Within RPBE on rescaled r2SCAN geometries, interstitial S in WC in P-6m2 (S takes a site of C and pushes that atom out, under 1 bar of S2, if no compound forms) (remark: not checked against measurements) is found to have a log₁₀ solubility of S (S/host atomic ratio) at 100 °C of -79.1, a log₁₀ solubility of S (S/host atomic ratio) at 400 °C of -46.0 and a log₁₀ solubility of S (S/host atomic ratio) at 800 °C of -30.6.
Within LAK on r2SCAN geometries, an O atom (bonded to 2 Ga and 2 Zn at 1.87 to 2.17 Å) in amorphous oxide of Ga and Zn in the atomic ratio 2:1 (pristine structure from quench run 5) (remark: such values missed their lab check; a learned potential made the glass) is found to have a ¹⁷O NMR quadrupolar coupling parameter C_Q of -4.24 MHz.
Within collision-limit rate theory on r2SCAN-D4//ωB97X-D3(BJ), the protolytic elimination of HCl from Al(CH₃)₂Cl + CH₃SH to form Al(CH₃S)(CH₃)₂ in the gas phase (remark: the same calculation in ωB97M-V missed its lab check on rates; no saddle was found, and the real rate may be far lower) is found to have an upper-bound log₁₀[k∞(100 °C)/(cm³ molec⁻¹ s⁻¹)] of -18.9, an upper-bound log₁₀[k∞(200 °C)/(cm³ molec⁻¹ s⁻¹)] of -17.1, an upper-bound log₁₀[k∞(300 °C)/(cm³ molec⁻¹ s⁻¹)] of -15.9 and an upper-bound log₁₀[k∞(400 °C)/(cm³ molec⁻¹ s⁻¹)] of -15.0.
Within PBEsol on HSE06 geometries, a H–N defect pair (Hᵢ–N_O) in C-type O₃Y₂ (charge +1, spin 1/2, about C1 symmetry, nucleus: N with 1 H at 1.04 Å and 4 Y at 2.40 to 2.60 Å, part of the defect and with the most spin) (remark: this charge is never the stable one) is found to have a ¹⁴N Fermi contact hyperfine constant of 13.9 MHz, an axial part b of the ¹⁴N hyperfine interaction (A∥ = a_iso + 2b) of 28.6 MHz and an integrated spin magnetization in the atom's Voronoi volume of 0.581 electrons.